Calculated properties

HNiOCl(010) (R3m), 4.9-Å-thick slab | SevenNet-l3i5 (machine-learned potential) | surface energy γ: 0.50 J m⁻²
Zr2IrP (P21/m), (001) surface, 7.1 Å film | DFT-HSE06 (remark: doubtful: it includes the strain energy of another functional's geometry) | surface energy γ: 1.85 J m⁻²
ordered Cd0.2Zn0.8S0.4Se0.6(100) (Imm2), 5.9-Å-thick slab | DFT-PBEsol | surface energy γ: 0.45 J m⁻²
TiNbSi4 (titanium niobium silicide) (C2/m), (110) facet, 10.2-Å-thick slab | DFT-r2SCAN | surface energy γ: 1.77 J m⁻²
Ag3In (I4/mmm), (100) surface, 6.2 Å film | DFT-PBEsol | surface energy γ: 1.02 J m⁻²
celestine (SrSO4) (Pnma), (001) facet, 3.4-Å-thick slab | DFT-HSE06 | surface energy γ: 0.42 J m⁻²
Sr2SnS3 (strontium tin sulfide) (C2/c), (001) facet, 15.9-Å-thick slab | HSEsol (remark: doubtful: it includes the strain energy of another functional's geometry) | surface energy γ: 0.44 J m⁻²
YRhAl4Ge2 (yttrium rhodium aluminum germanide) (R-3m), (11-20) facet, 10.2-Å-thick slab | r2SCAN+D3(BJ)+SOC (remark: doubtful: it includes the strain energy of another functional's geometry) | surface energy γ: 1.57 J m⁻²
intermetallic V4MnAl(110) (P4/mmm), 8.4-Å-thick slab | PET-OMat-S (machine-learned potential) | surface energy γ: 2.39 J m⁻²
Li8Pb3 (C2/m), (110) surface, 4.0 Å film | DFT-PBEsol | surface energy γ: 0.62 J m⁻²
alpha-Mg2C3(100), 13.2-Å-thick slab | DFT-r2SCAN | surface energy γ: 1.53 J m⁻²
Ti2Se3 (titanium selenide) (R-3c), (10-11) facet, 7.8-Å-thick slab | DFT-PBEsol | surface energy γ: 1.04 J m⁻²